Computed values

The band of the skeletal bend at C bonded to O and Ru (mixed with the skeletal bend at Ru bonded to six C and O; bend of OH bonded to Ru and Si; the 3rd highest in wavenumber of 3 such; one mode per cell) at the reacting site after the step Ru(chd)(CO)3 → Ru(chd)(CO)2* + CO (chd = 1,3-cyclohexadiene) on α-cristobalite SiO2(101) with 4.9 single silanols per nm² (1.6 nm² cell) was studied in rev-vdW-DF2 (remark: not checked against measurements; the product may have lower forms; less sure, as it couples to atoms that were held), where its infrared intensity (per cell, field normal to the surface) equals 6.0 km/mol.